Computed values

compound & case & theory & remark & ΔBE(Zn 2p) relative to the Zn mean in the defect-free film [eV] \\
\hline
low-density amorphous InGaZnO$_4$ (5.53 g/cm³) & Zn atom (with a share of the trapped electrons; neighbours O at 1.96 and 2.01 Å; nearest metal Ga at 2.51 Å; 1.53 Å from the defect) at an O vacancy (charge 0; the missing O was bonded to 1 In, 2 Ga and 1 Zn; nearest metals Zn at 1.5 Å, Ga at 1.7 Å, Ga at 2.3 Å, In at 2.4 Å and Ga at 3.7 Å) & HSE06 ΔSCF on r²SCAN geometries & not checked against measurements; a learned potential made the glass & 0.18 \\